Calculated properties

Within PBEsol, a single Bi adatom on Hf(0001) (remark: the same calculation in r2SCAN+rVV10 missed its lab check on barriers) is found to have an adatom migration barrier for hopping in the most favourable direction of 0.096 eV. Within RPBE, isolated W(ads) on biaxially strained Al(111) (ε = −3%, compressive) (remark: not checked against measurements; the adatom is metastable, as it's lower once it enters or rearranges the surface) is found to have an adatom migration barrier for hopping in the most favourable direction of 0.511 eV. a single Pd adatom on bare β-Mo2N(001) was studied in rev-vdW-DF2 (remark: the same calculation in r2SCAN+rVV10 missed its lab check on barriers), where its adatom migration barrier for hopping in the most favourable direction equals 1.315 eV and its activation energy for adatom hopping in the second easiest direction equals 1.334 eV. a germanium adatom on silver (100) was studied in RPBE (remark: the same calculation in r2SCAN+rVV10 missed its lab check on barriers), where its adatom migration barrier for hopping in the most favourable direction equals 0.664 eV and its energy barrier for the exchange mechanism with a surface atom equals 0.412 eV.